First-principles data

DFT (r2SCAN) predicts that the 8 O atoms (those within 4 Å of the defect) at interstitial H (charge -1; as H on metal; nearest metals Zn at 1.7 Å, Zn at 1.8 Å, Zn at 2.7 Å, Zn at 3.0 Å and Zn at 3.3 Å) in amorphous Ga-Zn oxide (Ga:Zn = 1:2) (remark: not checked against measurements; a learned potential made the glass; usually not the lowest form at this charge; includes a lasting rearrangement of the glass; without the cell's charged background, about 0.2 eV higher per unit of positive charge) has a mean O 1s binding energy shift in the initial-state approximation, relative to the same atoms without the defect of -0.01 eV.
DFT (r2SCAN) gives the 12 O atoms (those within 4 Å of the defect) at an O vacancy (charge +2; the missing O was bonded to 4 Zn; nearest metals Zn at 2.0 Å, Zn at 2.4 Å, Zn at 2.8 Å, Zn at 2.8 Å and Zn at 3.1 Å) in amorphous In-Zn mixed oxide with a molar In-to-Zn ratio of 1:2 (remark: not checked against measurements; a learned potential made the glass; includes a lasting rearrangement of the glass; without the cell's charged background, about 0.2 eV higher per unit of positive charge) a mean O 1s binding energy shift in the initial-state approximation, relative to the same atoms without the defect of 0.33 eV.
DFT (r2SCAN) gives the 11 O atoms (those within 4 Å of the defect) at an O vacancy (charge +2; the missing O was bonded to 2 In and 2 Zn; nearest metals Zn at 2.1 Å, In at 2.2 Å, In at 2.3 Å, Zn at 2.4 Å and Zn at 3.2 Å) in amorphous oxide with a metal composition of In:Ga:Zn = 5:1:6 (remark: not checked against measurements; a learned potential made the glass; without the cell's charged background, about 0.2 eV higher per unit of positive charge) a mean O 1s binding energy shift in the initial-state approximation, relative to the same atoms without the defect of 0.29 eV.
DFT (r2SCAN) gives the 12 O atoms (those within 4 Å of the defect) at an O vacancy (charge +2; the missing O was bonded to 1 In and 3 Ga; nearest metals Ga at 2.1 Å, Ga at 2.2 Å, Ga at 2.3 Å, In at 2.5 Å and Ga at 3.1 Å) in amorphous oxide with a metal composition of In:Ga:Zn = 1:4:1 (remark: not checked against measurements; a learned potential made the glass; includes a lasting rearrangement of the glass; without the cell's charged background, about 0.2 eV higher per unit of positive charge) a mean O 1s binding energy shift in the initial-state approximation, relative to the same atoms without the defect of 0.25 eV.